Calculated properties

According to hybrid DFT (HSE06), monoclinic (P21/c) ZrO2 with La on 12.5% of the cation sites, Ge on 6.25% of the cation sites and compensating vacancies on 3.12% of the O sites (stress-free, one quasi-random Zr26La4Ge2O62 cell) (remark: not checked against measurements; the monoclinic phase is strongly distorted) has an average high-frequency dielectric constant ε_∞ of 4.37.

According to r2SCAN+rVV10, the tetragonal polymorph of ZrO2 (P42/nmc) with 6.25% of its cation sites taken by Y and 6.25% by Ta (fully relaxed, single Zr28Y2Ta2O64 SQS) (remark: not checked against measurements) has an average high-frequency dielectric constant ε_∞ of 5.06.

At the hybrid DFT (HSE06) level, P21/c HfO2 with 9.38% of the cations replaced by Ni, charge-balanced by O vacancies at 4.69% site concentration (fully relaxed, single Hf29Ni3O61 SQS) (remark: not checked against measurements; an electronic state is unsure) shows an average high-frequency dielectric constant ε_∞ of 4.17.

At the DFT (PBEsol) level, tetragonal (P42/nmc) ZrO2 with Ti on 37.5% of the cation sites (stress-free, one quasi-random Zr20Ti12O64 cell) (remark: not checked against measurements; the tetragonal cell is distorted, and is tetragonal only on average) shows an average high-frequency dielectric constant ε_∞ of 6.11.